Computed values

PBEsol predicts that Ni-doped polar orthorhombic Hf0.5Zr0.5O2 (Pca2₁) with Ni on 9.38% of cation sites and charge-compensating vacancies on 4.69% of O sites (zero pressure, one Zr15Hf14Ni3O61 SQS) (remark: not checked against measurements) has a unit-cell edge length a of 5.206 Å, a unit-cell dimension along the b axis of 5.026 Å and a c-axis lattice parameter of 5.055 Å.
r2SCAN with semicore states predicts that an In atom (bonded to 6 O at 2.06 to 2.37 Å) in a-In–Ga–Zn–O with cation ratio In:Ga:Zn = 3:1:1 (quenched, defect-free, sample ID 2) (remark: such values missed their lab check, which had only other elements; a learned potential made the glass) has a quadrupole coupling constant C_Q of ¹¹⁵In of -326 MHz.
scalar-relativistic MP2 gives an isolated neutral Ba–Pt atom pair (ΔE = E_pair − ΣE_atom, lowest electronic state identified) (remark: not checked against measurements) a two-body interaction energy at 1.1 Å separation of 213.2 eV.
scalar-relativistic LDA gives an isolated neutral Sc–Cu atom pair (ΔE = E_pair − ΣE_atom, lowest electronic state identified) (remark: not checked against measurements) a two-body interaction energy at 1.8 Å separation of -0.743 eV, a two-body interaction energy at 2 Å separation of -1.950 eV and a two-body interaction energy at 2.2 Å separation of -2.402 eV.
r2SCAN+rVV10 with HSE06 band edges predicts that the Ru_i defect in greenockite (cadmium sulfide) (remark: a lower state may be missing; such peaks were too low in GaN) has a luminescence band maximum for radiative capture of a hole by the defect with charge 0 of 1.36 eV.
LAK on r2SCAN geometries predicts that an O atom (bonded to 3 In and 1 Zn; 3.45 Å from the defect) at an O vacancy (charge +2; the missing O was bonded to 2 In and 1 Zn; nearest metals Zn at 2.0 Å, In at 2.3 Å, In at 2.6 Å, Ga at 3.2 Å and Zn at 3.3 Å) in a-In–Ga–Zn–O with cation ratio In:Ga:Zn = 3:1:2 (remark: such values missed their lab check; a learned potential made the glass) has a ¹⁷O quadrupolar coupling constant C_Q of 4.01 MHz.
r2SCAN+rVV10 gives aminated monoclinic HfO2(001), with 3.8 bridging NH2 and 3.8 bridging OH per nm², after replacing 3.8 NH2 per nm² by Cl (1.05 nm² cell) (remark: the starting surface has a lower form) a number of broken back bonds per cell of 0.0.
ωB97M-V//ωB97X-D3(BJ) predicts that the gas-phase dissociation CoCp(C2H4)2 → Co(C2H4)2 + Cp (remark: not checked against measurements; the double hybrid and the other functionals disagree; spin-contaminated) has a bond dissociation energy at 0 K of 2.73 eV.
B2GP-PLYP-D3(BJ)//ωB97X-D3(BJ) predicts that Y(SiH3)3 → Y(SiH3)2 + SiH3 (gas phase) (remark: not checked against measurements) has a bond dissociation energy at 0 K of 2.35 eV.
transition-state theory on r2SCAN+rVV10 predicts that the reaction MoO2Cl2 → MoOCl2* + O* at a full inhibitor layer of (dimethylamino)trimethylsilane (bound by SiMe3(NMe2) → SiC5H14N* + ½ H2; 2.0 per nm²) on bare Co(0001) slab (at a gas pressure of 10 Pa, in a 1.47 nm² simulation cell) (remark: not checked against measurements; its electronic state is in doubt; the product can fall back, so it assumes a further step that takes 1 s; with estimated vibrations) has a log₁₀ of the net reaction rate per surface site (s⁻¹) at 250 °C, side reactions ignored of -9.0, a log₁₀ of the net reaction rate per surface site (s⁻¹) at 400 °C, side reactions ignored of -7.0 and a log₁₀ of the net reaction rate per surface site (s⁻¹) at 550 °C, side reactions ignored of -5.7.
PBE0-D3(BJ)/SMD//B3LYP-D4 gives the aqueous reaction Si(NHSiH3)2(OH)-NHSiH3 + F⁻ + NH4⁺ (Si–N cleavage, silicon nitride cluster model) (associative route in 1 M pre-associated etchant with 3 extra explicit solvent waters) (remark: this method missed its lab check; the change with temperature is unreliable; a lower path may exist; ωB97M-V's Si-N barriers are far below those from measured etch rates) a log₁₀(k_TST/s⁻¹) per bond (80 °C, [preassociated etchant] = 1 M) of -1.4.
LDA gives wurtzite GaN with Sc on 25% of the cation sites, with the dopants confined to every second basal plane (stress-free, Ga36Sc12N48 cell, uniform polarization reversal through the layered hexagonal structure) (remark: not checked against measurements) a barrier height for polarization switching of 269.9 meV per formula unit and a reaction energy of polarization switching, E_final − E_initial, without dopant rearrangement of 0.1 meV per formula unit.
RPBE on rescaled r2SCAN geometries gives a freestanding 1.12-nm-thick (111)-oriented thin film of RuAl (ruthenium aluminide) in Pm-3m, cubic (thickness 13 atomic layers, two Al-terminated surfaces, plus an ordered top-side N adlayer, areal density 6.5 at./nm²) (remark: this method missed its lab check on elements' work functions) a work function Φ averaged over both faces of 4.31 eV.
r²SCAN predicts that an O atom (bonded to 2 In, 1 Ga and 1 Zn; 3.07 Å from the defect) at an O vacancy holding two H (charge 0; as two H on metals; the missing O was bonded to 1 In, 1 Ga and 2 Zn; nearest metals Ga at 1.9 Å, Zn at 2.1 Å, Zn at 2.1 Å, In at 2.4 Å and Zn at 3.3 Å) in a-In–Ga–Zn–O with cation ratio In:Ga:Zn = 2:1:3 (remark: such values missed their lab check; a learned potential made the glass) has a ¹⁷O quadrupolar coupling constant C_Q of -1.47 MHz and an asymmetry parameter η of the electric field gradient tensor of 0.69.
transition-state theory on rev-vdW-DF2//r2SCAN+rVV10 predicts that the reaction MoOCl4 → MoOCl2* + Cl* + Cl* (in which further bonds part too, opening one of the surface's Si-O bonds) on amorphous SiO2 dried to 1.4 free OH per nm², with strained Si atoms exposed (at a gas pressure of 10 Pa, in a 1.45 nm² simulation cell) (remark: this method missed its lab check on sticking probabilities; a lower path may exist; one patch of a glass that a learned potential made; the slab has a lower form; with estimated vibrations) has a log10 of the rate constant from the adsorbed state in s⁻¹ at 250 °C of 12.2.
DD-PBE0 on HSE06 geometries gives F on C's site next to a vacancy of Si in 4H-SiC in P63mc (4H polytype, charge 0, spin 1/2, on the hexagonal site of C and the quasi-cubic site of Si, about C1 symmetry, nucleus: C with 3 Si at 1.78 to 1.80 Å, 3.34 Å from the atom with the most spin) an A_iso(¹³C) of 41.5 MHz, a b(¹³C) (where A∥ = a + 2b) of 17.6 MHz and a N↑ − N↓ in the atom's Voronoi cell of 0.192 electrons.
ωB97M-V/SMD//B3LYP-D4 with no outer waters predicts that aqueous C6H5O7³⁻ (singlet, protonated at alcohol O; ligand, in any protonation state: citrate) has a most negative donor atom charge (IAO) of -0.79 e and a net atomic charge of the most positive H from IAO population analysis of 0.385 e.
DD-PBE0 on HSE06 geometries gives a Vac_Si-O_N pair in sinoite (disilicon dinitride oxide) (q = 0, S = 1/2, approximately C1 symmetry) a N↑ − N↓ summed over all N atoms of 0.91 electrons, a N↑ − N↓ summed over all O atoms of 0.05 electrons and a N↑ − N↓ summed over all Si atoms of 0.04 electrons.
HISS gives the Vac_O defect in sapphire (alumina) (total magnetization (μB): 0 for q = +2, 1 for q = +1) (remark: such values missed their lab check) a vertical emission energy for radiative electron capture at charge state +2 of 3.61 eV, an optical ionization energy (vertical) for electron detrapping from charge +1 of 6.92 eV, a vertical PL energy, valence band hole captured by the defect at q = +1 of 2.53 eV and a vertical excitation energy from the VBM to the defect level, initial charge state +2 of 5.83 eV.
Experimentally, VSi2 (P6222) has a work function of 3.2 eV (298 K). optB88-vdW//rev-vdW-DF2 gives the (10-11) surface of VSi2 (vanadium disilicide) in P6222, hexagonal (outer planes as cut: VSi/Si/Si2/Si at depths of 0.0/0.5/1.1/1.7 Å) (remark: not checked against measurements) a work function φ of 4.42 eV.
rev-vdW-DF2 gives Cu(dmap)2 adsorbed on Al-terminated θ-CuAl2(001) precovered with 21.9 Cu per nm² (1.83 nm² cell, dmap: 1-dimethylamino-2-propoxide) (remark: the surface itself rearranges; a bond is so stretched that an adsorbate may be little more than its pieces; the layer has a lower arrangement that the search missed; the layer is metastable) a net adsorbate charge (Bader partitioning of the electron density) of -0.74 e, a work function change upon adsorption, ΔΦ of -1.23 eV and a maximum harmonic vibrational wavenumber of the adsorbate of 3061 cm^-1.
PBEsol ΔSCF on r2SCAN+rVV10 geometries gives a surface Co atom (bonded to 7 Si, and to Cl of the adsorbate; 0.5 Å below the adsorbate-free surface's top heavy atom) beside reacted SiMeCl3 (split into CH3Cl2Si (on Co and Si) and Cl (on Co and Si)) on uncovered (111) face of CoSi2 with a terminal silicon–cobalt–silicon trilayer (coverage = 0.91/nm2) (remark: its lab check passed, but had no case like this; other products may be lower) a Co 2p3/2 binding energy shift relative to the substrate peak of -0.24 eV.
scalar-relativistic r2SCAN gives an isolated neutral Rh–Ba atom pair (vs. Ecm, classical scattering on the repulsive part of V(r), lowest state found) (remark: not checked against measurements) a σMT(E = 100 eV) of 5.11 Å², a σMT(E = 300 eV) of 3.47 Å², a σMT(E = 1000 eV) of 2.00 Å² and a σMT(E = 3000 eV) of 1.09 Å².
rev-vdW-DF2//r2SCAN+rVV10 gives the reaction WCl5 → WCl4* + Cl* at a full inhibitor layer of (dimethylamino)trimethylsilane (bound by SiMe3(NMe2) → SiC5H14N* + ½ H2; 2.0 per nm²) on bare W(110) slab (1.48 nm² supercell) (remark: not checked against measurements; from a constrained structure, not a true saddle; the inhibitors move aside, over an unknown barrier) an apparent activation energy relative to the separated reactants of -4.22 eV and a surface reaction barrier starting from the adsorbed state of 0.43 eV.
r2SCAN+rVV10 with HSE06 band edges predicts that the Li_In defect in zinc-blende indium phosphide (Δμi = 0 for all elements, relative to the elemental phases) (remark: not checked against measurements) has an energy of defect formation with the Fermi level at the gap centre of 1.22 eV and a most stable charge state with the Fermi level at midgap of -2 e.
r2SCAN+rVV10 predicts that vacancy-compensated ZrO2:Sr (space group Pca21, 6.25 at.% Sr on a cation basis, 3.12% of O sites empty, dopants filling neighboring cation planes ⊥ c in turn) (zero external stress, Zr30Sr2O62 periodic cell, one domain, index 1 for the long axis and 3 for the polar axis, pointing along P relative to fluorite) (remark: not checked against measurements; functionals disagree widely) has an e33 of -1.30 C/m².
RPBE predicts that O at the Σ7 symmetric tilt GB with (321) boundary plane and [-111] rotation axis in fcc Ir (1 solute atom per 0.83 nm²) (remark: only its sign in r2SCAN was checked against measurements) has a Rice-Wang change in work of separation per solute atom, solute at its most stable site on either fracture surface (negative if embrittling) of -3.25 eV.
HSE06 on r2SCAN geometries gives an H atom (neighbours Zn at 1.74 Å (which has 3 O), In at 1.86 Å (4 O); nearest O at 2.63 and 2.63 Å) at an O vacancy holding one H (charge +1; as H on metal; the missing O was bonded to 1 In and 3 Zn; nearest metals Zn at 1.9 Å, In at 2.1 Å, Zn at 2.3 Å, Zn at 2.8 Å and Zn at 3.2 Å) in amorphous In-Zn oxide (In:Zn = 1:3) (remark: such values missed their lab check, which had only other elements; a learned potential made the glass) an electric quadrupole coupling constant C_Q of the ²H nucleus of 0.064 MHz and an asymmetry parameter η of the electric field gradient tensor of 0.27.
HSE06+rVV10 on r2SCAN+rVV10 geometries gives one iron atom on free-standing graphene with a six-atom hole (one ring) whose 6 rim atoms each carry one hydrogen atom (remark: the same calculation in r2SCAN+rVV10 missed its lab check; a lower path may be missing) a transition-state energy relative to the isolated atom, for passage through the sheet of 0.86 eV and an energy at the top of the pass-through path measured from the adatom state on the pristine monolayer of 1.00 eV.
harmonic transition-state theory on r2SCAN+rVV10//rev-vdW-DF2 predicts that CNH* dissociation into NH* and C* on the Al/Sc-terminated Al3Sc(111) surface (remark: the same calculation in rev-vdW-DF2 missed its lab check on barriers; an adsorbed atom has sunk below the surface) has a log10 of the reverse rate coefficient in s⁻¹ per surface site at 300 °C, for unit coverages of the reacting species of -5.5.
HSE06 (relaxed in HSE06) gives a substitutional nitrogen impurity (N_O) in an amorphous oxide of In and Zn in the atomic ratio 1:2 (at an O site with original In–O bond lengths of 2.11, 2.13, 2.26 and 2.32 Å) (remark: a learned potential made the glass; not checked against measurements, and a related check on crystals missed; one site in one model) an energy of reaction of ½N2 with the oxygen vacancy of charge 0 to give a filled site of charge -1 (Fermi level at the bottom of the conduction band, negative if energetically favourable) of 0.76 eV and an energy of reaction of ½N2 with the oxygen vacancy of charge +2 to give a filled site of charge -1 (Fermi level at the bottom of the conduction band, negative if energetically favourable) of 0.35 eV.
PBEsol predicts that a 4-atom Ir cluster on Pt(111) (unreacted with the surface) (remark: the same calculation in r2SCAN+rVV10 missed its lab check) has an energy of the heaped or upright form less the flat-lying form of 0.39 eV.